Task: estimate the r2SCAN result for the (001) surface of Sc4In2O in I4/mmm (22.6 Å film).
Answer: mean distance to the nearest neighbour 2.488 Å, distance between the film's outermost nuclei 19.98 Å and shortest distance between two atoms 2.164 Å

Task: estimate the r2SCAN+SOC result for InAlPSb in P21/m.
Answer: density of states within about 0.2 eV of the Fermi level 0.297 states/eV per atom

Q: What does PBEsol give for Ca2Bi2O7 in Imma (remark: doubtful)?
A: The hole mass (harmonic mean over directions) is 2.021 m_e.

Q: What does r2SCAN give for P-site Sb (next to 2 Sc and 4 Zr) in ScZrP2 in P4/mmm (1-in-16 replacement)?
A: The substitution energy is 2.0 eV.

Task: estimate the r2SCAN result for Si-site Mn in NiSi2 in Fm-3m (1-in-16 replacement).
Answer: density of states within about 0.4 eV of the Fermi level 0.221 states/eV per atom, spin polarisation near the Fermi level 1.76 %, net spin moment of the cell 4.414 μB and largest spin moment on one atom 3.741 μB

Q: What does HSE06 give for the (100) surface of CaAg2Zn2 in I4/mmm (6.3 Å film)?
A: The work function is 3.7 eV.

Q: What does HSE06 give for In5N4P in R3m?
A: The density of states within about 0.2 eV of the Fermi level is 0.053 states/eV per atom.

Task: estimate the HSE06+D3 result for a sheet of Al2Te5 in C2/m (2 layers).
Answer: mean distance to the nearest neighbour 2.653 Å, height between the outermost atoms 11.02 Å and mean spacing of the layers 6.979 Å

Q: What does OFR2 give for a neutral As-site vacancy (site 1 of 5) in In5AlAs5Sb in P3m1 (36-atom cell, μ_i = μ_i(pure element)) (remark: doubtful: it includes the strain energy of another functional's geometry)?
A: The formation energy is 2.5 eV.

Q: What does PBEsol give for the neutral H self-interstitial in FrNaH2 in P4/nmm (32-atom simulation cell) (remark: doubtful: the cell's symmetry or starting geometry may have kept it from a lower structure)?
A: The net spin moment of the cell is 1 μB and the largest spin moment on one atom is 0.557 μB.

Q: What does r2SCAN+D3(BJ)-ATM give for GaAlB2P4 in Cm?
A: The formation energy is -0.4 eV/atom.

Task: estimate the HSE06 result for Rb5CoTeO2 in P4/mmm (remark: doubtful).
Answer: calculated widest gap near the Fermi level 1.869 eV

Q: What does r2SCAN give for a (010)-oriented surface of MgPb2SSe2 in Imm2 (8.8 Å thick layer)?
A: The ionization energy is 4.4 eV.

Task: estimate the r2SCAN+SOC result for a (010)-oriented surface of Ca2PdCuAl4 in Amm2 (6.2 Å thick layer).
Answer: work function 3.6 eV

Task: estimate the r2SCAN result for S-site Te (site 5 of 6) in Cd3HgZn2S6 in P3m1 (1-in-18 replacement).
Answer: substitution energy 0.5 eV

Task: estimate the SevenNet-l3i5 (machine-learned potential) result for Ga8Al2N4As3P3 in Pm.
Answer: volume 18 Å³/atom

Task: estimate the LDA result for Ga4Al4P7As in R3m.
Answer: calculated widest gap near the Fermi level 1.058 eV and calculated gap between filled and empty levels 1.058 eV

Task: estimate the PBEsol result for NbTi5C6 in C2/m.
Answer: formation energy -0.9 eV/atom

Task: estimate the r2SCAN result for As-site Se in In4P3As in Pmm2 (1-in-4 replacement).
Answer: calculated widest gap near the Fermi level 0.704 eV and calculated gap between filled and empty levels 0.000 eV

Task: estimate the HSE12s result for C-site O (next to 3 Nb and 3 Ti) in TiNb3C2N2 in R3m (1-in-8 replacement).
Answer: density of states within about 0.4 eV of the Fermi level 0.253 states/eV per atom

Task: estimate the PBEsol result for a neutral Al-on-Hf antisite in Hf2CoAl3 in P63/mmc (36-atom cell).
Answer: mean outward shift of the defect site's first shell of neighbours -0.014 Å and largest shift of a host atom 0.176 Å

Task: estimate the WC result for the (101) surface of Fe4Zn3 in I4/mmm (8.6 Å film) (remark: doubtful: it includes the strain energy of another functional's geometry).
Answer: surface energy 2.5 J/m2

Q: What does PET-MAD-S 1.6 (machine-learned potential) give for AuSn5P4 in I4/mmm?
A: The shear modulus (Hill average) is 32.42 GPa, the Young's modulus (Hill average) is 84.91 GPa, the elastic constant C11 is 115.0 GPa, the elastic constant C12 is 70.10 GPa, the elastic constant C13 is 37.07 GPa and the elastic constant C33 is 149.9 GPa.

Task: estimate the PBEsol result for a (100) film of BaPtAuBi2 (about 10 Å thick (on the ordered crystal's own axes), with P for the outermost Bi).
Answer: mean distance to the nearest neighbour 2.714 Å, height between the outermost atoms 8.182 Å and distance from a replaced site to the nearest atom of the rest of the film 2.285 Å

Q: What does MS0 give for a neutral H interstitial in Ba2GaTe4 in P21/m (28-atom cell, from the pure elements) (remark: doubtful: it includes the strain energy of another functional's geometry)?
A: The formation energy is 1.0 eV.

Task: estimate the HSE06 result for a (110)-oriented surface of TaCo4Al5 in P4/mmm (8.0 Å thick layer).
Answer: work function 4.5 eV

Q: What does HSE06 give for a (100)-oriented surface of Ge2Si2C in Imm2 (7.1 Å thick layer) (remark: doubtful: it includes the strain energy of another functional's geometry)?
A: The surface energy is 1.3 J/m2.

Task: estimate the GAM result for a (110)-oriented surface of V8Co in I4/mmm (18.5 Å thick layer).
Answer: density of states within about 0.2 eV of the Fermi level 1.249 states/eV per atom

Q: What does HSE06 give for Cu3AgPb2Te6 in P1 (remark: doubtful: it includes the strain energy of another functional's geometry)?
A: The energy of mixing from Cu2PbTe3 and Ag2PbTe3 in the Imm2 structure is 1.799 meV/atom.

Q: What does SOGGA give for Li4V4Os4SnPb3 in P-43m?
A: The formation energy is 0.1 eV/atom.

Task: estimate the rVV10 result for a neutral Mo-site vacancy (site 3 of 3) in WMo3S2Se6 in Pm (24-atom cell, μ_i = μ_i(pure element)) (remark: doubtful: the cell, or its vacuum, may be too small for this result).
Answer: formation energy 4.8 eV

Q: What does HSE06 give for Ti8Ir2Ga in C2/m?
A: The calculated band gap is 0.0 eV.